- O₄TaV (P2/c): r²SCAN+rVV10 density 7.57 g/cm3, formation energy with respect to competing phases 6 meV per atom, cohesive energy E_c 7.09 eV atom⁻¹
- Fe₆O₃₂Ti₆Zn₁₁ (R3): r²SCAN+U density 5.13 g/cm3, formation energy with respect to competing phases 46 meV per atom
- B₉N₉Zn₂ (P6̄2m), ISPIN = 1: r²SCAN density 2.66 g/cm3, cohesive energy E_c 6.24 eV atom⁻¹, DOS at E_F 0.053 per eV per atom
- FeLiMo₃O₈Zn (R3m): r²SCAN density 5.98 g/cm3, formation energy with respect to competing phases 15 meV per atom, cohesive energy E_c 5.33 eV atom⁻¹
- Ga₂Os (Fddd): r²SCAN+rVV10 density 13.04 g/cm3, formation energy with respect to competing phases 29 meV per atom, cohesive energy E_c 5.10 eV atom⁻¹
- Ca₁₆HgO₄₈Ti₁₅ (P1̄): r²SCANh density 4.31 g/cm3, formation energy with respect to competing phases 37 meV per atom
- AlGeRu₂ (Fm3̄m): r²SCAN density 9.44 g/cm3, formation energy with respect to competing phases 9 meV per atom, cohesive energy E_c 5.52 eV atom⁻¹, DOS at E_F 0.46 per eV per atom
- Bi₂CaS₄ (R3̄m): r²SCAN+rVV10 density 5.48 g/cm3, formation energy with respect to competing phases 37 meV per atom, cohesive energy E_c 3.78 eV atom⁻¹
- BaInAsTe (P21/c): r²SCAN+rVV10 density 5.64 g/cm3, formation energy with respect to competing phases 217 meV per atom, cohesive energy E_c 3.63 eV atom⁻¹
- AlB₄TiV₂ (P6₃/mmc): r²SCAN density 4.62 g/cm3, cohesive energy E_c 6.10 eV atom⁻¹, DOS at E_F 0.372 per eV per atom
- I₅SnY (C2/m): r²SCAN density 4.40 g/cm3, formation energy with respect to competing phases 2 meV per atom, cohesive energy E_c 3.12 eV atom⁻¹
- BeCd₂Te₄Zn (Pc): GGA-PBEsol density 5.79 g/cm3, formation energy with respect to competing phases 13 meV per atom
- Pt₅Sb₃ (Pbam): r²SCAN density 14.37 g/cm3, formation energy with respect to competing phases 138 meV per atom, cohesive energy E_c 4.73 eV atom⁻¹, DOS at E_F 0.44 per eV per atom
- C₄WZr₃ (P6₃/mmc): r²SCAN density 8.60 g/cm3, cohesive energy E_c 7.71 eV atom⁻¹, DOS at E_F 0.06 per eV per atom
- N₅Nb₃ (Cmcm): r²SCAN density 5.63 g/cm3, formation energy with respect to competing phases -11 meV per atom, cohesive energy E_c 6.47 eV atom⁻¹
- AgInTeS (I212121): r²SCAN+rVV10 density 5.59 g/cm3, formation energy with respect to competing phases 44 meV per atom, cohesive energy E_c 3.26 eV atom⁻¹
- Ti2BO (Cmcm): r²SCAN density 5.09 g/cm3, formation energy with respect to competing phases 32 meV per atom, cohesive energy E_c 6.43 eV atom⁻¹, DOS at E_F 0.39 per eV per atom
- Nb2GeB2 (Pmmn): r²SCAN density 7.70 g/cm3, formation energy with respect to competing phases 80 meV per atom, cohesive energy E_c 6.43 eV atom⁻¹, DOS at E_F 0.22 per eV per atom
- LiScS2 (Pmmn): r²SCAN+rVV10 density 2.70 g/cm3, formation energy with respect to competing phases 28 meV per atom, cohesive energy E_c 5.01 eV atom⁻¹
- Al₂Bi₆Mn₇ (C2/m): r²SCAN density 8.52 g/cm3, formation energy with respect to competing phases 131 meV per atom, cohesive energy E_c 2.88 eV atom⁻¹, DOS at E_F 0.42 per eV per atom
- NaBiSe2 (R-3m): r²SCAN+rVV10 density 6.13 g/cm3, formation energy with respect to competing phases -77 meV per atom, cohesive energy E_c 3.13 eV atom⁻¹ [measured: NaBiSe2 (NaCl type, disordered cations, Fm-3m): density 6.4 g/cm³ (powder, pycnometer)]
- BCuS₂ (Pca2₁): r²SCAN+rVV10 density 4.12 g/cm3, formation energy with respect to competing phases -20 meV per atom, cohesive energy E_c 4.61 eV atom⁻¹
- CuInNiSnZr₂ (R3m): LDA density 8.07 g/cm3, formation energy with respect to competing phases 21 meV per atom
- O₁₂Si₃V₂Y₂ (I4₁/acd): r²SCAN+U density 4.29 g/cm3, formation energy with respect to competing phases 38 meV per atom
- AuMo₂Ti (P4/nmm): r²SCAN density 11.29 g/cm3, formation energy with respect to competing phases 2 meV per atom, cohesive energy E_c 5.09 eV atom⁻¹, DOS at E_F 0.37 per eV per atom
- Cs₂Te₂ (Pbam): r²SCAN+rVV10 density 4.94 g/cm3, cohesive energy E_c 2.74 eV atom⁻¹
- Mg₃O₁₁Si₄ (Pmma): r²SCAN density 2.83 g/cm3, cohesive energy E_c 6.04 eV atom⁻¹
- Zn5Ga16Sn3As24 (P2): r²SCAN density 5.34 g/cm3, formation energy with respect to competing phases 19 meV per atom, cohesive energy E_c 3.11 eV atom⁻¹, DOS at E_F 0.17 per eV per atom
- As₄Ge₃TeZr₄ (Pmm2): r²SCAN density 7.09 g/cm3, cohesive energy E_c 4.88 eV atom⁻¹, DOS at E_F 0.245 per eV per atom
- Ca₂NaTe₄Y (P2/m): r²SCAN+rVV10 density 4.67 g/cm3, formation energy with respect to competing phases 35 meV per atom, cohesive energy E_c 4.21 eV atom⁻¹
- Ge18AsN23 (Pm): HSE06 density 5.37 g/cm3
- Ca₃Cu₃Hf₈LaSrTe₆Y (I4/mmm): r²SCAN density 7.82 g/cm3, formation energy with respect to competing phases 35 meV per atom, cohesive energy E_c 5.01 eV atom⁻¹, DOS at E_F 0.35 per eV per atom